Computed values

HSE06-D3(BJ)//r2SCAN+rVV10 predicts that the etch step (*Ge)Ge(OH)3 + H2O(g) → *GeH + Ge(OH)4(g) (H2O breaking the last Ge-Ge back bond; once the site has reacted with 2 H2O) on Ge(100)-(2×1), with one H on each dimer atom (1.28 nm² cell) (remark: its k-points omit Γ, so the gap may be too wide; may include the relief of strain in an etched pit) has a calculated gap between the highest occupied and lowest unoccupied levels of the thin slab, surface states included, after the step and loss of any gaseous product of 1.88 eV, a slab HOMO energy vs. vacuum after reaction, with any gas-phase product removed of -5.14 eV and a position of the slab's lowest empty electronic level after the step and loss of any gaseous product (vacuum level set to zero) of -3.26 eV.

r2SCAN+rVV10//rev-vdW-DF2 predicts that HCOOH(ads) → COOH(ads) + H(ads) on acetylacetonate-covered Ru(101̄5) (1.8 ligands/nm²) (1.69 nm² cell, acac: acetylacetonate) (remark: the same calculation in rev-vdW-DF2 missed its lab check on clean surfaces' barriers; the saddle is mainly another motion than the bond's breaking) has a transition-state energy relative to the adsorbed reactant of 0.25 eV and a reverse barrier referenced to the products adsorbed separately of 1.00 eV.